First-principles data

According to r²SCAN+rVV10, a surface Si atom (bonded to H and 2 Si, and to C of the adsorbate; 0.1 Å above the adsorbate-free surface's top heavy atom) beside reacted COS (inserted into a surface Si-Si bond) on Si(100)-(2×1), with one H on each dimer atom (coverage 0.85 per nm²) (remark: other products may be lower) has a Si-H bond distance of 1.49 Å, a Si–Si bond length of 2.35 Å and a surface–adsorbate Si–C bond length of 1.94 Å.